Computed values

[DFT-PBEsol] ordered In0.5Al0.5N (space group R3m), -0.5% biaxial strain in the (0001) plane: stiffness matrix element C33 = 353.9 GPa, stiffness matrix element C44 = 60.24 GPa, strain energy per atom = 0.784 meV atom⁻¹, average in-plane normal stress (+ tensile, − compressive) = -1.708 GPa, Voigt-Reuss-Hill Poisson ratio ν_VRH = 0.305, longitudinal acoustic velocity (polycrystalline average) = 6.951 km s⁻¹